Computed values

[optB88-vdW//rev-vdW-DF2] *SiClN(C(CH₃)(NCH₃))(CH₃) → *SiN(C(CH₃)(NCH₃))(CH₃) + *Cl on CoSi₂(110) (Co/Si-term.) (remark: not checked against measurements): reaction energy (each species adsorbed separately) = -0.10 eV
[r²SCAN+rVV10//rev-vdW-DF2] CH₃O* → CH₃* + O* on Al/Cu-terminated η2-CuAl(001) (axes b < c < a) (remark: not checked against measurements): reaction energy (each species adsorbed separately) = -0.85 eV
[RPBE//rev-vdW-DF2] reaction Al(C2H5)(Cp)* → Al(Cp)* + C2H5* on Al/Ru-terminated RuAl(110) (remark: this method puts whole depositions too far uphill; an adsorbate's ring lies on the surface, and has nearly left its metal): reaction energy (each species adsorbed separately) = 0.55 eV
[rev-vdW-DF2] the reaction Al(N(CH3)2)3* → Al(N(CH3)2)2* + N(CH3)2* on Al-terminated Ni2Al3(10-11) (remark: this method puts whole depositions too far uphill): reaction energy (each species adsorbed separately) = -0.27 eV
[RPBE//rev-vdW-DF2] reaction cyclo[CH(Si)CHCHCHCH]* → (Cp)* + Si* on Si-terminated Mo5Si3(110) (remark: not checked against measurements): reaction energy (each species adsorbed separately) = 0.56 eV
[r²SCAN+rVV10] amorphous phase of Hf₂Si₂O₅N₂, reaction Si-N + H2 → Si-H + H-N of one molecule with one Si-N bond, one reaction site picked for a low-lying product, bond length 1.78 Å, first shell of the attacked Si: 3 O and 1 N, of the leaving N: 3 Si at 116° and 120° to the bond (remark: this method missed its lab check on reaction energies; a learned potential made the glass; the search is unsure in glasses with a metal): reaction energy (from the free gas and the empty glass, negative if favourable) = -1.25 eV
[rev-vdW-DF2] HCOOH* → HCOO* + H* on EtCp-precovered Ir(111) (1.2 EtCp/nm²), supercell area of 1.61 nm² (remark: not checked against measurements): reaction energy (each species adsorbed separately) = -0.62 eV
[rev-vdW-DF2//r²SCAN+rVV10] Ge(111) with H termination away from the reaction site, reaction F* + H* → HF(g) (recombinative desorption) at two neighbouring top atoms (Ge-F and Sn-H), 1.25 nm² supercell (remark: not checked against measurements): reaction energy (to the separated products) = 1.18 eV, reaction energy (to the adsorbed products, before desorption) = 0.90 eV, desorption energy of the gaseous product = 0.27 eV
[rev-vdW-DF2] reaction Hf(CpH)(NH2)Cl2* → Hf(CpH)(NH2)Cl* + Cl* on Hf/N-terminated HfN(100) (remark: this method puts whole depositions too far uphill): reaction energy (each species adsorbed separately) = 0.08 eV
[r²SCAN+rVV10] otherwise H-covered 3C-SiC(001)-2×1, reaction H(g) + NH2* → NH* + H2(g) (abstraction by a radical) at a surface Si atom, a neighbouring Si bears H, 1.52 nm² cell (remark: not checked against measurements): reaction energy (from the separated reactants to the separated products) = -0.19 eV, reaction energy (from the separated reactants to the adsorbed products, before desorption) = -0.25 eV, desorption energy of the gaseous product = 0.06 eV
[rev-vdW-DF2] CH₃CH₂OH* → CH₂CH₂OH* + H*, Rh(111), 2.5 Me-amd nm⁻² precoverage, 1.57 nm² cell, Me-amd: N,N'-dimethylacetamidinate (remark: not checked against measurements): reaction energy (each species adsorbed separately) = 0.17 eV
[r²SCAN+rVV10//rev-vdW-DF2] reaction MoCp2* + O* → Mo(cyclo[CCHCHCHCH])(Cp)* + OH* on Mo(111) (remark: this method puts whole depositions too far uphill; an adsorbate's ring lies on the surface, and has nearly left its metal): reaction energy (each species adsorbed separately) = 0.22 eV